DFT results

Calculations on S diffusion along the Σ13 (431)[-111] symmetric tilt grain boundary in fcc Cu with RPBE (remark: the same calculation in r2SCAN missed its lab check) yield an Em of the S–vacancy complex on Cu sites, ∥ [-111] of 1.04 eV and an Em of the S–vacancy complex on Cu sites, ∥ [2-57] of 1.04 eV.

With DFT-r2SCAN, we obtain for sulfur interfacial diffusion at the coincidence-lattice interface of Cu(111) against O-terminated SiO2 α-quartz (0001) (matched at 4:1 surface cells, rotated by 0°, SiO2 strained by 2.8% and 2.8%) (remark: this method missed its lab check; an idealized interface) an Em of the S–vacancy complex on Cu sites, ∥ [-101] of 1.13 eV and an Em of the S–vacancy complex on Cu sites, ∥ [1-21] of 1.13 eV.